Simulation summary

Crystal, Space group, System, Functional, Remark, Energy relative to the I212121 ordering [meV per atom]
triclinic MgSiAsP, "P1, no. 1", "P1 ordering, 58% unlike pairs", LDA, doubtful: it includes the strain energy of another functional's geometry, -0.462
triclinic GaAgSO, "P1, no. 1", "P1 ordering, 55% unlike pairs", B1WC, doubtful: it includes the strain energy of another functional's geometry, 2.200
TiSSe, C2, C2 order, vdW-DF-cx, doubtful: it includes the strain energy of another functional's geometry, 0.067
monoclinic MgGeSbAs, "C2, no. 5", "C2 ordering, 67% unlike pairs", OFR2, doubtful: it includes the strain energy of another functional's geometry, -0.014
CdGePSb, P1, P1 order with 58% unlike pairs, HSE06, doubtful: it includes the strain energy of another functional's geometry, -8.774